{"formula": "loss of one H atom from adsorbed CH3CH2OH to the Ru(0001) surface, leaving CH3CHOH* and H*, at a CH2CHCHCH2 precoverage of 2.0 per nm²", "case": "slab area 1.02 × 10⁻¹⁴ cm² per cell", "xc": "harmonic transition-state theory on r²SCAN+rVV10//rev-vdW-DF2", "remark": "the same calculation in rev-vdW-DF2 missed its lab check on clean surfaces' barriers; any barrier to entering the layer is left out", "log10 of the reaction probability per collision from the gas (300 °C, if the layer doesn't block it)": -2.9}
{"formula": "Mo((CH3)3CN)2(N(CH3)2)2* → Mo((CH3)3CN)(N(CH3)2)2* + (CH3)3CN* on Mo(110) at an Si precoverage of 11.4 nm⁻²", "case": "slab area 1.75 × 10⁻¹⁴ cm² per cell", "xc": "harmonic transition-state theory on RPBE//rev-vdW-DF2", "remark": "the surface itself rearranges; may be too fast, as any rise to the separated fragments isn't counted", "log10 of the reaction probability per collision from the gas (300 °C)": -29.5}
{"formula": "reaction IrCp(CO)2* → Ir(CO)2* + (Cp)* on Ir(211) precovered with 7.7 CO per nm²", "case": "slab area 1.82 × 10⁻¹⁴ cm² per cell", "xc": "harmonic transition-state theory on optB88-vdW//rev-vdW-DF2", "remark": "the same calculation in rev-vdW-DF2 missed its lab check on clean surfaces' barriers; the saddle has no imaginary mode on a rigid slab; may be too fast, as any rise to the separated fragments isn't counted", "log10 of the reaction probability per collision from the gas (300 °C, if the layer doesn't block it)": 0.0}
{"formula": "reaction Rh(C2H4)2(Cp)* → Rh(cyclo[CCHCHCHCH])(C2H4)2* + H* on Rh(211) precovered with 1.7 (Cp) per nm²", "case": "slab area 1.78 × 10⁻¹⁴ cm² per cell", "xc": "harmonic transition-state theory on r²SCAN+rVV10//rev-vdW-DF2", "remark": "the same calculation in rev-vdW-DF2 missed its lab check on clean surfaces' barriers; the layer rearranges into a higher form than its reference, and a lower one may exist; the search may have missed a lower arrangement of the layer; the slab's lower magnetic state isn't used; may be too fast, as any rise to the separated fragments isn't counted", "log10 of the reaction probability per collision from the gas (300 °C, if the layer doesn't block it)": 0.0}